{"formula": "interstitial O at the asymmetric 70° grain boundary (10 -6 -4 1)/(8 -6 -2 -9) in hcp Ru", "case": "site ranked 11 of 137 from the most stable by a learned potential, 0.99 solute atoms per nm²", "xc": "DFT (PBEsol)", "remark": "not checked against measurements", "segregation energy vs. lowest-energy bulk site in Ru (E_seg < 0: bound) [eV]": -2.24}